First-principles data

## diamond cubic silicon [Fd-3m], substitutional indium atom, net charge -1 e
DFT-HSE06 results
distance from In to Si (the 4 nearest Si): 2.50 Å
stretching force constant between In and Si (the 4 nearest Si): 7.8 eV/Å²